With LDA, we obtain for MoSeTe (P1) a density of states within about 0.4 eV of the Fermi level of 0.336 states/eV per atom.

With optB88-vdW, we obtain for naldrettite (Pd₂Sb) a density of states within about 0.4 eV of the Fermi level of 0.315 states/eV per atom.

Calculations on AgCr₆Se₈ (R3̄) with LDA yield a density of states within about 0.4 eV of the Fermi level of 0.668 states/eV per atom.

Calculations on La3Ni2S6 (I4/mmm) (-2.4% biaxial strain in the (001) plane) with HSE06 (remark: doubtful: this method may have relaxed the cell to another structure than the given one) yield a density of states within about 0.4 eV of the Fermi level of 0.166 states/eV per atom.

With PBEsol, we obtain for palladium(II) fluoride (Pa3̄) a density of states within about 0.4 eV of the Fermi level of 0.720 states/eV per atom.

Calculations on copper(II) hexafluorozirconate (R3̄) with AM05 (remark: doubtful: the average over energy may be far from the value at the Fermi level itself, and can even change the other way) yield a density of states within about 0.4 eV of the Fermi level of 0.333 states/eV per atom.

Calculations on Hf₃Se₉TeV₂ (P3m1) with r2SCAN yield a density of states within about 0.4 eV of the Fermi level of 0.323 states/eV per atom, a spin polarisation near the Fermi level of 69.32 % and a largest spin moment on one atom of 1.487 μB.

With TPSS, we obtain for Al₃NiPdPtZr₃ (P6̄2c) a density of states within about 0.4 eV of the Fermi level of 0.500 states/eV per atom.

Calculations on Al₂HfTi₂Zn₂ (C2/m) (+0.75% biaxial strain in the (001) plane) with r2SCAN+SOC (remark: doubtful: the average over energy may be far from the value at the Fermi level itself, and can even change the other way) yield a density of states within about 0.4 eV of the Fermi level of 0.697 states/eV per atom.

With PBEsol, we obtain for Cu₂O₃Sr (Pmmn) (+1.6% biaxial strain in the (010) plane, other dimensions held) a density of states within about 0.4 eV of the Fermi level of 0.308 states/eV per atom, an energy relative to the unstrained cell of 3.956 meV/atom and a mean in-plane stress, positive in tension of 3.238 GPa.

With mBEEF, we obtain for Fe₁₀Ga₅Sn (Immm) a density of states within about 0.4 eV of the Fermi level of 0.567 states/eV per atom, a spin polarisation near the Fermi level of -37.82 % and a largest spin moment on one atom of 2.643 μB.

With SCAN+rVV10, we obtain for Au₂InPd₇Sn₂ (Cm) a density of states within about 0.4 eV of the Fermi level of 0.416 states/eV per atom.